| Crystal | Case | Functional | Remark | ⁶⁹Ga principal hyperfine coupling constant (smallest in magnitude) [MHz] | Intermediate-magnitude principal value of the ⁶⁹Ga hyperfine tensor [MHz] | ⁶⁹Ga principal hyperfine coupling constant (largest in magnitude) [MHz] |
|---|---|---|---|---|---|---|
| GaN | interstitial Rh atom, charge +2, spin 1/2, about Cs symmetry, nucleus: Ga with 4 N at 1.82 to 2.07 Å and 1 Rh at 2.29 Å, 2.29 Å from the atom with the most spin | HSE06 hybrid DFT | the isotropic part lacks core polarization | -27.7 | -31.9 | -32.5 |